Simulation summary

Crystal	Space group	System	Theory	Remark	Result
4H-SiC	P63mc	substitutional Mg on the Si site next to substitutional B on the Si site, 4H polytype, charge -2, spin 1/2, on the quasi-cubic site of Si and the quasi-cubic site of Si, about C1 symmetry, nucleus: C with 4 Si at 1.87 to 1.90 Å, 2.88 Å from the atom with the most spin	DD-PBE0 on HSE06 geometries	-	isotropic HFCC for ¹³C 12.0 MHz; axial component b of the carbon-13 hyperfine tensor (A∥ = a + 2b) 6.48 MHz; site spin magnetisation (Voronoi-cell integration) 0.056 electrons
gas-phase ion-pair formation e⁻ + La(NHMe)3 → La(NHMe)2⁺ (rearranged) + NHMe⁻ + e⁻	-	-	CCSD(T)//ωB97X-D3(BJ)	not checked against measurements	0 K thermochemical threshold energy 7.90 eV
layered hexagonal (held flat) ZnO with Mn on 4.17% of the cation sites	-	stress-free, one quasi-random Zn46Mn2O48 cell	r2SCAN+rVV10	the same calculation in HSE06 missed its lab check; a structure has almost no gap, so the k-mesh may be too coarse	computed bandgap energy (counting any defect levels) 0.0 eV
ZrO2 in space group Pca2₁ (No. 29)	-	coherent with the (101) plane of the polar phase at -2% biaxial strain, in its own most stable orientation	r2SCAN+rVV10	-	V/N_cation 33.14 Å3; in-plane film stress, averaged over the two in-plane directions (tensile > 0) -8.1 GPa
Ge–H oxidation in Ge(SiH3)(OH)2–H (SiGe cluster model) by H2O2(aq)	-	3 extra explicit H2O, [etchant] = 1 M, multistep oxidation pathway	ωB97M-V/SMD//B3LYP-D4	this method missed its lab check; in ωB97M-V/SMD it lies below a neighboring minimum, so is no barrier from that side	free energy of activation from the separated reactants to the first transition state at 25 °C (Ge–O bond formation with 2 hydrogen transfers) 84.6 kJ/mol
H_i near the a-Al2O3/bixbyite In2O3(001) interface	-	z = 1.2 Å into a-Al2O3 (z = 0 at interface 1), nearest bonded atoms 1 O at q = +1 and 2 In at q = -1	DFT (r2SCAN)	one site in one model; one charge is only metastable; the same calculation in HSE06 missed its lab check	E(+1/0) − EV in bixbyite In2O3 4.86 eV
bare InSb(110) surface	-	reaction AsH2C(CH3)3(g) → AsHC(CH3)3* + H* (dissociative adsorption; AsHC(CH3)3 goes to the In atom and H to the Sb atom) at two bonded surface atoms (bare In and bare Sb), 1.80 nm² slab cell	HSE06-D3(BJ)//r2SCAN+rVV10	r2SCAN+rVV10 missed its lab check on barriers	activation barrier from the adsorbed state 1.41 eV; ETS relative to separated reactants 0.26 eV; backward reaction barrier 1.06 eV
layered hexagonal (held flat) ZnO with Be on 8.33% of the cation sites	-	clamped to the wurtzite phase's (0001) plane at +1% biaxial strain, one quasi-random Zn44Be4O48 cell	HSE06 on r2SCAN+rVV10 geometries	not checked against measurements	VBM relative to the wurtzite film's VBM (anion-aligned) 0.16 eV; energy of the lowest unoccupied state measured from the wurtzite film's, with the anions as the common reference 0.37 eV
the reaction Al(N(CH3)2)2(iPr-amd)* → Al(N(CH3)2)2* + iPr-amd* on Al/Cu-terminated η2-CuAl(001) (axes b < c < a)	-	iPr-amd: N,N'-diisopropylacetamidinate	harmonic transition-state theory on RPBE//rev-vdW-DF2	DFT didn't follow the whole path	200 °C forward rate constant, log10(k/s⁻¹) -7.5; 300 °C forward rate constant, log10(k/s⁻¹) -4.2; 400 °C forward rate constant, log10(k/s⁻¹) -1.8; log10 of the site-normalized backward rate constant in s⁻¹ at unit coverages, 300 °C -9.1; log10 of the reactive sticking coefficient at 300 °C -24.0
V_O with 2 added H near the a-HfO2/a-SiO2 interface	-	5.5 angstroms inside the SiO2 (amorphous) from interface 1	HISS	one site in one model; a metastable level in HSE06; the same calculation in HSE06 missed its lab check	Et − Ev (+1/0), a-HfO2 1.00 eV
amorphous SiOₓ with x = 1.5 (modelled as Si44O66)	-	one triplet O2 molecule, at one cell's bottleneck, in a ring of 10 Si and 9 O atoms, centred 2.49 Å from the nearest atom of the undisturbed glass, closest contact O to O 2.65 Å	PBE0-D3(BJ) on r2SCAN+rVV10 geometries	not checked against measurements; the glass is a bond-switching model; the search can miss sites where the gas takes an electron or reacts	activation energy for permeation, from the gas phase to the top of the easiest path through the glass 0.10 eV; overall diffusion barrier along the optimal minimum-energy path (MEP) through the glass, referenced to the lowest-energy site 0.32 eV
SiH2CH3 adsorbed at 0.7 iPr-DAD nm⁻² precoverage on the Si-terminated CoSi2(111) surface	-	1.49 nm² cell, iPr-dad: 1,4-diisopropyl-1,4-diazabutadiene	rev-vdW-DF2	-	net atoms-in-molecules (AIM) charge of the adsorbate 0.00 e; change in surface work function after adsorption 0.03 eV; highest harmonic wavenumber of the adsorbate 3021 cm⁻¹
amorphous In-Zn oxide (In:Zn = 2:1)	-	In atom (with a share of the trapped electrons; neighbours O at 2.11, 2.17, 2.20, 2.27 and 2.34 Å; nearest metal In at 2.87 Å; 2.09 Å from the defect) at an O vacancy (charge 0; the missing O was bonded to 3 In; nearest metals In at 1.7 Å, In at 2.1 Å, In at 3.4 Å, In at 3.6 Å and In at 3.8 Å)	LAK ΔSCF on r2SCAN geometries	not checked against measurements; a learned potential made the glass; it may ionize in a larger cell	In 3d chemical shift in binding energy, referenced to the average of all In sites in the defect-free film -0.68 eV
SiO2 on a 4H-SiC(11-20) substrate	-	Si atom (bonded to 3 O at 1.62 to 1.65 Å and 1 Si at 2.49 Å; 1.3 Å from the defect's centre; 3.8 Å into the amorphous SiO2 from the interface) at an O vacancy (charge 0; 3.9 Å into the amorphous SiO2 from the interface) in a stack	PBEsol ΔSCF on HSE06 geometries	atoms' shifts narrowly missed their lab check; one small model of the interface; the frozen core made Si's shifts 12% too large in test molecules	EB(Si 2p, with defect) − EB(Si 2p, same atom without defect) -0.53 eV; Si 2p initial-state shift referenced to the same atom without the defect -0.06 eV; contribution of final-state screening to the silicon 2p XPS shift compared with the same atom without the defect -0.47 eV
α-Al2O3	-	substitutional Zr on the Al site next to substitutional Ge on the Al site, charge +1, spin 1/2, about C3 symmetry, nucleus: O with 2 Al at 1.82 to 1.83 Å and 1 Zr at 2.08 Å, 2.34 Å from the atom with the most spin, mean of 3 alike	hybrid DFT (HSE06)	this charge is never the stable one	a_iso(¹⁷O) -72.9 MHz; electron–nuclear dipolar coupling constant T for ¹⁷O (A∥ = A_iso + 2T) -19.6 MHz; site spin magnetisation (Voronoi-cell integration) 0.121 electrons; s-projected spin magnetization within the atom's PAW sphere 0.009 electrons; site-projected net spin of p character (PAW sphere) 0.093 electrons
pre-reactive complex for the protonolysis reaction HfI4 + H2O2 → Hf(OOH)I3 + HI in the gas phase	-	multiplicity: singlet	ωB97X-D3(BJ)	-	entropy relative to the separated reactants at 298 K and 1 bar -142.5 J/(mol K); Hirshfeld charge of the first reactant fragment -0.13 e